Simulation summary

When a surface Hf atom (bonded to 3 O and 3 F, and to Br of the adsorbate; 2.7 Å below the adsorbate-free surface's top heavy atom) beside intact adsorbed HBr on amorphous HfO2 with 6.7 F per nm² (coverage 0.84 per nm²) is calculated with r2SCAN on r2SCAN+rVV10 geometries (remark: one small patch, and a learned potential made the glass; the surface is metastable, as it has a lower form; at best metastable, as a reacted form is lower; a bond of the surface opens), the Bader charge of Hf (ground state) is 2.65 e and the Bader charge of Hf (with the core hole, counting its charge) is 2.79 e.